Calculated properties

With MACE-MPA-0 (machine-learned potential), we obtain for monoclinic Hf5NbN6 (C2/m) (remark: without LO-TO splitting) a top optical phonon of 499 cm-1.